Computed values

BiSbSeTe$_2$ [#12], atomically thin sheet, 2 layers; PBE+rVV10L; IP 4.9 eV
zincblende scandium nitride(110) surface [#216], 10.3 Å film; GGA-PBEsol; IP 3.6 eV
alpha-zinc chloride(110) surface, 8.3 Å film; AM05; IP 7.5 eV
1T-tin diselenide [#164], atomically thin sheet, 2 layers; PBE+D3; IP 5.9 eV
potassium fluoride, film with its surfaces parallel to the (110) planes, about 11 Å thick, with Na for the outermost K; GGA-PBE; IP 5.9 eV
HfTiS$_2$Se$_2$ [#6], atomically thin sheet, 1 layer; PBE+D3(BJ); IP 5.5 eV
SnSeO$_4$, atomically thin sheet; PBE0@PBE; IP 9.0 eV
rock-salt RbBr [Fm-3m], (001) surface, 17.0 Å film; SCAN; IP 6.1 eV
CdSnO3, (0001) film, about 15 Å thick (on the ordered crystal's own axes); LDA; IP 6.7 eV
indium antimonide, film with its surfaces parallel to the (110) planes, about 12 Å thick; GGA-PBEsol; IP 4.5 eV
BiSbSTe$_2$, atomically thin sheet; GGA-PBE (remark: doubtful); IP 5.9 eV
NaAgClBr [R3m], (11-20) surface, 6.2 Å film; HSE06; IP 6.5 eV
Cd2AsCl [P3m1], (11-20) surface, 8.9 Å film; GGA-PBEsol; IP 5.2 eV
potassium phosphide(0001) surface [#194], 20.3 Å film; GGA-PBEsol; IP 2.1 eV
tin carbide(10$\bar{1}$0) surface [#186], 12.3 Å film, hydrogen-capped; GGA-PBEsol; IP 4.4 eV
dicesium trisulfide(100) surface [#36], 7.6 Å film; r²SCAN; IP 4.3 eV
antimony telluride [#166], atomically thin sheet, 1 layer; PW91; IP 4.1 eV
Ge$_2$BiSb$_3$Te$_8$ [#6], atomically thin sheet, 1 layer; LDA (remark: doubtful); IP 5.2 eV
GaAlAsSb [P3m1], (11-20) surface, 4.2 Å film; GGA-PBE; IP 5.4 eV
InGa$_2$As$_2$Bi(11$\bar{2}$0) surface [#156], 8.6 Å film; GGA-PBEsol; IP 4.4 eV
Li3LaCSe [P3m1], (11-20) surface, 6.1 Å film; GGA-PBE; IP 3.1 eV
AlNbAs$_2$Br$_2$ [#6], atomically thin sheet, 1 layer; WC (remark: doubtful); IP 5.4 eV
GeSSe [#156], atomically thin sheet, 1 layer; HSE06 (remark: doubtful); IP 6.4 eV
HfSn$_3$S$_8$ [#164], atomically thin sheet, 1 layer; LDA; IP 7.0 eV